DFT results

With rVV10, we obtain for NiMnCo₄Fe₆ (C2/m) a density of states within about 0.4 eV of the Fermi level of 1.042 states/eV per atom, a spin polarisation near the Fermi level of -29.01 % and a largest spin moment on one atom of 2.618 μB.